FePtCu2 (I-4m2) by SevenNet-0 (machine-learned potential) -> elastic constant C44 64.15 GPa, Poisson's ratio (Hill average) 0.380, longitudinal speed of sound in a polycrystal 4.157 km/s, transverse speed of sound in a polycrystal 1.830 km/s, elastic Debye temperature 262.4 K
Hf2Mn3Fe (P63/mmc) by PET-OMat-S (machine-learned potential) -> elastic constant C44 61.97 GPa, Poisson's ratio (Hill average) 0.348, longitudinal speed of sound in a polycrystal 4.488 km/s, transverse speed of sound in a polycrystal 2.168 km/s, elastic Debye temperature 302.1 K
Mg2AgGaS4 (I-42m) by SevenNet-l3i5 (machine-learned potential) -> elastic constant C44 24.41 GPa, Poisson's ratio (Hill average) 0.348, longitudinal speed of sound in a polycrystal 4.987 km/s, transverse speed of sound in a polycrystal 2.410 km/s, elastic Debye temperature 285.4 K
BeGeAs2 (I-42d) by PET-MAD-S 1.6 (machine-learned potential) -> elastic constant C44 63.52 GPa, Poisson's ratio (Hill average) 0.206, longitudinal speed of sound in a polycrystal 5.352 km/s, transverse speed of sound in a polycrystal 3.256 km/s, elastic Debye temperature 395.1 K
TiSiSb (P4/nmm) by PET-OMAD-S (machine-learned potential) -> elastic constant C44 101.3 GPa, Poisson's ratio (Hill average) 0.204, longitudinal speed of sound in a polycrystal 5.992 km/s, transverse speed of sound in a polycrystal 3.655 km/s, elastic Debye temperature 462.9 K
Hf4VN4 (I4/m) by PET-OMat-S (machine-learned potential) -> elastic constant C44 110.0 GPa, Poisson's ratio (Hill average) 0.277, longitudinal speed of sound in a polycrystal 5.391 km/s, transverse speed of sound in a polycrystal 2.993 km/s, elastic Debye temperature 430.0 K
Sc4RhPd2Ga (R-3m) by MACE-MPA-0 (machine-learned potential) -> elastic constant C44 35.05 GPa, Poisson's ratio (Hill average) 0.322, longitudinal speed of sound in a polycrystal 4.770 km/s, transverse speed of sound in a polycrystal 2.446 km/s, elastic Debye temperature 310.9 K
YVSe4 (I41/a) by r2SCAN meta-GGA (remark: doubtful: the cell is unstable against strain in DFT) -> elastic constant C44 15.29 GPa, Poisson's ratio (Hill average) 0.393, longitudinal speed of sound in a polycrystal 4.023 km/s, transverse speed of sound in a polycrystal 1.690 km/s, elastic Debye temperature 194.1 K
IrCo2NiGa4 (R-3m) by PET-OMat-S (machine-learned potential) -> elastic constant C44 22.96 GPa, Poisson's ratio (Hill average) 0.423, longitudinal speed of sound in a polycrystal 4.336 km/s, transverse speed of sound in a polycrystal 1.588 km/s, elastic Debye temperature 229.5 K
Sr3SSe2 (P-3m1) by PET-OMat-S+D3(BJ) (machine-learned potential) -> elastic constant C44 39.73 GPa, Poisson's ratio (Hill average) 0.229, longitudinal speed of sound in a polycrystal 4.471 km/s, transverse speed of sound in a polycrystal 2.652 km/s, elastic Debye temperature 284.6 K
Zr3Ti3FeSe2 (P31m) by PET-OMat-S (machine-learned potential) -> elastic constant C44 64.87 GPa, highest zone-centre vibration of the computed cell 313.0 cm⁻¹, Poisson's ratio (Hill average) 0.287, longitudinal speed of sound in a polycrystal 5.483 km/s, transverse speed of sound in a polycrystal 2.996 km/s, elastic Debye temperature 382.5 K
Cd2HgSe2Te (P3m1) by Stillinger-Weber (force field) -> elastic constant C44 21.08 GPa, Poisson's ratio (Hill average) 0.296, longitudinal speed of sound in a polycrystal 3.436 km/s, transverse speed of sound in a polycrystal 1.850 km/s, elastic Debye temperature 198.8 K
BaCa2Mg9 (R-3m) by MACE-MPA-0 (machine-learned potential) -> elastic constant C44 17.25 GPa, Poisson's ratio (Hill average) 0.246
Sc6Pb2S (P-3m1) by MACE-MPA-0 (machine-learned potential) -> elastic constant C44 28.12 GPa, highest zone-centre vibration of the computed cell 358.3 cm⁻¹, Poisson's ratio (Hill average) 0.315, longitudinal speed of sound in a polycrystal 4.224 km/s, transverse speed of sound in a polycrystal 2.195 km/s, elastic Debye temperature 257.2 K
Ba2Ca2P2O (I4/mmm) by HSE06 hybrid DFT -> elastic constant C44 26.89 GPa, Poisson's ratio (Hill average) 0.228, longitudinal speed of sound in a polycrystal 5.060 km/s, transverse speed of sound in a polycrystal 3.003 km/s, elastic Debye temperature 335.5 K
ScNi2Cu4 (I4/mmm) by PET-OMat-S (machine-learned potential) -> elastic constant C44 40.72 GPa, Poisson's ratio (Hill average) 0.347, longitudinal speed of sound in a polycrystal 5.114 km/s, transverse speed of sound in a polycrystal 2.474 km/s, elastic Debye temperature 353.1 K